Calculated properties

With GGA-PBEsol, we obtain for AgCu3 (space group Cmmm) an intrinsic resistivity at 300 K of 2 micro-ohm cm.